DFT results

- Ag1 Mg4 Sc4 Zn1 in Cmmm: SevenNet-l3i5 (machine-learned potential) (remark: doubtful: it relaxed to a cell whose proportions differ from the given one's by over 8%) volume per atom 22.3 A^3/atom